Simulation summary

crystal  system  method  VBM depth below vacuum [eV]
Rb2YScS4  (11-20)-cut slab, ~8 Å thick, outermost Rb replaced by K  DFT (LDA)  4.9